First-principles data

| crystal | symmetry | method | result |
|---|---|---|---|
| Tl₃Ce₃HfS₈ | #166 | r²SCAN+rVV10 | size of the spin moment per cerium atom with spin-orbit interaction included 0.97 Bohr magnetons |
| Li₅IrO₆ | #12 | r²SCAN | size of the spin moment per iridium atom with spin-orbit interaction included 0.71 Bohr magnetons; total spin moment M_spin with spin–orbit coupling (SOC) 1.84 μB per formula unit |
| CoNi₂Ir₈ | #12 | r²SCAN | size of the spin moment per cobalt atom with spin-orbit interaction included 1.93 Bohr magnetons; size of the spin moment per nickel atom with spin-orbit interaction included 0.49 Bohr magnetons |
| L10 NiPt | - | r²SCAN | size of the spin moment per nickel atom with spin-orbit interaction included 0.93 Bohr magnetons; size of the spin moment per platinum atom with spin-orbit interaction included 0.38 Bohr magnetons; total spin moment M_spin with spin–orbit coupling (SOC) 1.23 μB per formula unit |